First-principles data

r2SCAN predicts that MoWPt4 in Pmmn has a cell volume per atom of 15.2 Å³ per atom.
PET-OMat-S (machine-learned potential) gives Ca2Fe3RuSi2P2 in C2 a modulus of rigidity (Hill average) of 78.41 GPa, a VRH Young's modulus of 188.1 GPa, a highest Gamma-point phonon wavenumber of the calculated cell of 423.7 cm⁻¹, a formation energy referenced to the I4mm phases of CaFe2SiP and CaRu2SiP of 13.03 meV/atom, a polycrystalline Poisson's ratio ν (Hill average) of 0.199 and a longitudinal wave speed cL in a polycrystal of 6.405 km/s.
r²SCAN+D3(BJ)-ATM predicts that Si_Sb (site 3 of 6) in Ga2 In1 Sb3 in P3m1, trigonal (1/18 substitution) has an energy of substitution of 0.89 eV.
PBEsol predicts that v_Pd× in Nb1 Pd4 in I4/m, tetragonal (40-atom supercell) has a N(E) within ~0.4 eV of EF of 0.776 states/eV per atom.
PBEsol gives Co3 Ni2 Pt1 Rh2 in Cm, monoclinic a calculated Eg of 0.00 eV.
optB86b-vdW predicts that In_Sn in C2 Ge1 Sn1 Ti4 in P-6m2, hexagonal (1/4 substitution) has a N(E) within ~0.4 eV of EF of 0.439 states/eV per atom.
HSE06 predicts that a (110)-oriented Al1 Ru4 Ti5 surface in P4/mmm, tetragonal (film thickness 8.7 Å) has a calculated Eg of 0.00 eV.
PBEsol gives ZrGa2Al in I-4m2 an E_f of -0.55 eV atom⁻¹.